Calculated properties

Ga₆AlN₇ (space group Cm), Nᵢ⁰ defect, simulation box of 28 atoms by LDA → M_tot per cell 1 μ_B, maximum atom-resolved spin moment 0.658 μ_B
Y₃ZrIr₈ (space group Cm), Va_Y⁰ defect (next to 12 Ir, 1 Y and 3 Zr), simulation box of 36 atoms by r2SCAN+SOC (remark: doubtful: the average over energy may be far from the value at the Fermi level itself, and can even change the other way) → density of states within about 0.4 eV of the Fermi energy 0.777 states/eV per atom
Ti₃Ni₂Si₄ (space group C2/m), (001) surface plane, 20.4 Å thick film by r2SCAN → mean nearest-neighbour (NN) spacing 2.346 Å, film thickness measured between the outermost atomic centers 18.44 Å, minimum interatomic distance 2.170 Å
KTl₂TaSe₄ (space group I-42m), Tl_Ta⁰ defect, simulation box of 32 atoms by HSE06 → computed widest band gap in the vicinity of the Fermi level 2.032 eV